compound	space group	system	theory	remark	surface energy σ [J/m^2]
La4Ag2O	I4/mmm	(100) surface, 12.4 Å film	WC	doubtful: it includes the strain energy of another functional's geometry	1.04